## monoclinic hafnium oxide, S–Si defect pair (S_O–Si_Hf), charge -1, spin 1/2, on the O site with 4 Hf at a mean 2.20 Å, about C1 symmetry, nucleus: O with 3 Hf at 2.04 to 2.18 Å, 4.84 Å from the atom with the most spin
r2SCAN on HSE06 geometries results
remark: this charge is never the stable one
quadrupole coupling eQVzz/h of ¹⁷O: 0.82 MHz
net spin on the atom (in its Voronoi cell): 0.025 electrons

## alpha-alumina in R-3c, Tc-for-Al substitution (Tc_Al), charge +3, spin 1/2, about C1 symmetry, nucleus: O with 1 Tc at 1.85 Å and 3 Al at 1.93 to 2.13 Å, 1.85 Å from the atom with the most spin
HSE06 hybrid DFT results
remark: the sign means little, as η is near 1
quadrupole coupling eQVzz/h of ¹⁷O: 3.42 MHz
field-gradient asymmetry η: 0.92

## alpha-quartz silica in P3221, Hf–O defect pair (Hf_Si–O_i), charge +2, spin 1, about C1 symmetry, nucleus: O with 2 Si at 1.57 to 1.64 Å, 3.14 Å from the atom with the most spin
r2SCAN on HSE06 geometries results
quadrupole coupling eQVzz/h of ¹⁷O: -5.08 MHz
net spin on the atom (in its Voronoi cell): 0.010 electrons

## hexagonal La2O3 in P-3m1, Cr on La's site, charge +1, spin 1, about C3v symmetry, nucleus: O with 1 Cr at 1.77 Å and 3 La at 2.62 to 2.69 Å, 1.77 Å from the atom with the most spin, mean of 3 alike
r2SCAN on HSE06 geometries results
quadrupole coupling eQVzz/h of ¹⁷O: -2.34 MHz
net spin on the atom (in its Voronoi cell): 0.021 electrons

## HfSiO4 in I41/amd, Al on Si's site next to interstitial H, charge -1, spin 1/2, about C1 symmetry, nucleus: O with 1 Al at 1.74 Å and 2 Hf at 2.04 to 2.15 Å, 2.13 Å from the atom with the most spin
r2SCAN on HSE06 geometries results
remark: this charge is never the stable one
quadrupole coupling eQVzz/h of ¹⁷O: 1.20 MHz
net spin on the atom (in its Voronoi cell): 0.055 electrons

## HfZrO4 in Pc, C on O's site next to Ga on Hf's site, polar orthorhombic phase, Hf and Zr in alternate (001) planes, charge 0, spin 1/2, on the O site with 2 Hf and 1 Zr at a mean 2.11 Å, about C1 symmetry, nucleus: O with 1 Ga at 1.95 Å and 2 Zr at 2.02 to 2.10 Å, 2.96 Å from the atom with the most spin
PBEsol on HSE06 geometries results
remark: this charge is never the stable one; the sign means little, as η is near 1
quadrupole coupling eQVzz/h of ¹⁷O: 1.44 MHz

## monoclinic ZrO2 in P21/c, Hf on Zr's site next to La on Zr's site, charge 0, spin 1/2, about C1 symmetry, nucleus: O with 3 Zr at 2.06 to 2.16 Å, 4.96 Å from the atom with the most spin
r2SCAN on HSE06 geometries results
remark: a lower, rearranged state exists
quadrupole coupling eQVzz/h of ¹⁷O: -0.55 MHz
net spin on the atom (in its Voronoi cell): 0.018 electrons

## periclase (magnesium oxide), F–vacancy defect pair (F_O–V_Mg), charge 0, spin 1/2, about C4v symmetry, nucleus: O with 6 Mg at 2.08 to 2.14 Å, 2.94 Å from the atom with the most spin, mean of 4 alike
r2SCAN on HSE06 geometries results
remark: HSE06, which gave the structure, may spread the hole too far
quadrupole coupling eQVzz/h of ¹⁷O: -0.74 MHz
net spin on the atom (in its Voronoi cell): 0.034 electrons